crystal & case & theory & remark & ΔE of fission into supported clusters of size 3 and 2 [eV] \\
\hline
a 5-atom Pd cluster on α-cristobalite SiO2(101) with 2.4 OSiMe3 and 2.4 OH per nm² & lowest form found, unreacted with the surface & rev-vdW-DF2 & the same calculation in r2SCAN+rVV10 missed its lab check; an atom lies within the surface; rests on an intact structure that is metastable against reacting with the surface & 1.98 \\